formula	method	remark	result
TiZn3 deposited on SiGe (100)	r²SCAN with HSE06 band edges	this method failed its lab check	n-SBH 0.44 eV; p-SBH 0.60 eV
orthorhombic PtGe2 (110) on ferroelectric orthorhombic ZrO2 (110)	r²SCAN+rVV10 with HSE06 band edges	this method failed a lab check: a barrier's change between two metals on one substrate	n-SBH 1.64 eV; p-SBH 3.86 eV
C49 ZrSi2 (010) on tetragonal Ca3BN3 (110)	r²SCAN+rVV10 with HSE06 band edges	this method failed a lab check: a barrier's change between two metals on one substrate	n-SBH -0.03 eV; p-SBH 1.32 eV
Ni2Ga3 deposited on AlGaN2 (10-10)	r²SCAN with HSE06 band edges	this method failed its lab check	n-SBH 2.03 eV; p-SBH 2.16 eV
orthorhombic Cu3Ge (100) on rhombohedral InSe (0001)	r²SCAN+rVV10 with HSE06 band edges	this method failed a lab check: a barrier's change between two metals on one substrate	n-SBH -0.05 eV; p-SBH 1.18 eV
I4/mcm Fe2B(101) on R3m GeTe(11-20)	r²SCAN+rVV10 with HSE06 band edges	this method failed a lab check: a barrier's change between two metals on one substrate	n-SBH 0.65 eV
hexagonal Hf2S (10-10) on orthorhombic SrGa2Te4 (010)	r²SCAN+rVV10 with HSE06 band edges	this method failed a lab check: a barrier's change between two metals on one substrate	n-SBH -0.04 eV; p-SBH 0.88 eV
1L PtSe2/Os (0001)	r²SCAN+rVV10 with HSE06 band edges	this method failed a lab check: a barrier's change between two contacts, against spectra	n-SBH 1.174 eV; p-SBH 0.567 eV